DFT results

Task: estimate the r2SCAN meta-GGA result for MoC (space group I41md).
Answer: formation enthalpy -0.14 eV per atom
Measurements on MoC (phase not stated) find a formation enthalpy of -8.368 kJ/mol, or -0.04336 eV/atom (298 K).

Q: What does r2SCAN meta-GGA give for Ag48In15P (space group P-6m2)?
A: The formation enthalpy is -0.04 eV per atom.